Simulation summary

## 1 ML fcc-hollow H on Co(0001) versus amorphous SiO$_{2}$ terminated by 4.1 OH per nm², initial uptake of Mo(CO)6 with no inhibitor, precursor partial pressure 10 Pa
transition-state theory on rev-vdW-DF2//r2SCAN+rVV10 (no better than guessing on published processes) results
remark: this method missed its lab check on sticking probabilities; first steps on ideal surfaces, not a film's selectivity; one patch of a glass that a learned potential made; the limits are for a further step that takes 1 s or no time; the slab has a lower form; this approach missed its lab check on selectivity
lower bound of the common logarithm of the ratio of the uptake rate on H-covered Co to that on SiO$_{2}$ at 150 °C: -9.1
lower bound of the common logarithm of the ratio of the uptake rate on H-covered Co to that on SiO$_{2}$ at 250 °C: -9.9
lower bound of the common logarithm of the ratio of the uptake rate on H-covered Co to that on SiO$_{2}$ at 350 °C: -10.5
upper limit of the decadic logarithm of the H-covered Co/SiO$_{2}$ uptake rate ratio at 150 °C: -5.4
upper limit of the decadic logarithm of the H-covered Co/SiO$_{2}$ uptake rate ratio at 250 °C: -4.4
upper limit of the decadic logarithm of the H-covered Co/SiO$_{2}$ uptake rate ratio at 350 °C: -3.7